First-principles data

Mg3AuCu2 [P-3m1] | DFT-PBEsol | calculated bandgap energy 0.00 eV